Simulation summary

TaCu4Al3 (P4/mmm) by PET-OMat-S (machine-learned potential) => lowest zone-center optical phonon frequency (negative if imaginary) 82.76 1/cm
AgNa₂P (Cmcm) by PBEsol (remark: doubtful) => electron effective mass m* 0.25 m_0
In2Zr2Se3S3 (Pm), +3% biaxial strain in the (001) plane by SCAN+rVV10 => calculated E_gap 0.0 eV
CoPt2Cu2 (P-3m1), +1.2% uniaxial strain along [0001] by EAM (force field) => strain energy per atom 0.998 meV/atom, σ_uniaxial (tensile > 0) 2.096 GPa
ZnCd₃Se₄ (P4̄3m), in the Cd₃ZnS₄ lattice by PBEsol (remark: without LO-TO splitting) => maximum zone-center phonon frequency (no LO-TO splitting) 259 1/cm
TaYN₂O (Pmc2₁), at a pressure of 5 GPa by PBEsol (remark: doubtful) => electron effective mass m* 0.94 m_0
Eu4Sb2O (I4/mmm) by HSE06 => largest local spin magnetic moment μ_spin 6.732 μ_B
C₁₇H₂₂O₅S (P1), at a pressure of 1.5 GPa by RS-DDH => calculated E_gap 5.9 eV
CoMnC₂ (Amm2), at a pressure of 6 GPa by PBEsol+DMFT => max. long-lived d moment (PM state) 0.142 μ_B, max. instantaneous d moment 1.852 μ_B, quasiparticle mass enhancement factor m*/m_b 1.250
CrCo₂CuO₄ (C2/m), ε_biax = +1.6% in the (001) plane by PBEsol => largest Cu–ligand distance in the first coordination shell 1.896 Å, strain along the (001) plane normal -1.605 %
TiPbAs₂O₈ (C2/m) by r2SCAN => electron effective mass m* 1.27 m_0
RuAuP (F-43m) by PBEsol => E_form 0.0 eV per atom